- SrCaLa2CoTe2O12 in R3: r²SCAN theoretical band gap 1.6 eV
- C20Br14N4 in P-1, at a pressure of 3 GPa: DD-RSH-CAM theoretical band gap 2.7 eV